First-principles data

Pb$_2$Sn$_2$SSe$_3$ (#156); TASK; harmonic mean of the directional hole effective masses: 0.506 m_0
CuAg$_2$Ta (#123); hybrid DFT (HSE06); density of states N(E) averaged over approximately E$_F$ ± 0.2 eV: 0.395 states/eV per atom; ⟨v$_F$⟩: 7.371 10⁵ m/s